Simulation summary

When a B–Sn defect pair (B$_\text{Si}$–Sn$_\text{Si}$) in elemental silicon (charge state -1) is calculated with r²SCAN (remark: such values missed their lab check; one k-point can split like atoms by about 0.3 eV; the frozen core may make Si's shifts 10 to 20% too large), the initial-state Si 2p core-level shift (CLS) in binding energy vs. pristine bulk, mean over 3 atoms 2.6 Å from the defect centre is -0.36 eV, the initial-state Si 2p core-level shift (CLS) in binding energy vs. pristine bulk, mean over 3 atoms 3.2 Å from the defect centre is -0.43 eV, the initial-state Si 2p core-level shift (CLS) in binding energy vs. pristine bulk, mean over 5 atoms 3.9 Å from the defect centre is -0.28 eV and the initial-state Si 2p core-level shift (CLS) in binding energy vs. pristine bulk, mean over 3 atoms 4.6 Å from the defect centre is -0.36 eV.
When a C–C defect pair (C$_\text{N}$–C$_\text{Si}$) in β-trisilicon tetranitride (q = -1, 3-fold coordinated N site, host N–Si bond lengths 1.73–1.74 Å) is calculated with r²SCAN (remark: such values missed their lab check; the frozen core may make Si's shifts 10 to 20% too large), the initial-state Si 2p core-level shift (CLS) in binding energy vs. pristine bulk, mean over 2 atoms 2.3 Å from the defect centre is -0.94 eV, the initial-state Si 2p core-level shift (CLS) in binding energy vs. pristine bulk, mean over 2 atoms 3.0 Å from the defect centre is -0.11 eV, the initial-state ΔE$_{B}$(Si 2p), defective minus perfect crystal, for a single atom 3.3 Å from the defect centre (lower signed value of 2 site types there) is -1.49 eV, the silicon 2p initial-state chemical shift in binding energy, referenced to the perfect lattice and averaged over the 2 atoms in the higher-valued of 2 distinct sets lying 3.3 Å from the centre of the defect is -0.33 eV and the Si 2p XPS binding energy shift from the pristine host (initial-state approximation, one atom 3.9 Å away from the defect center) is -1.51 eV.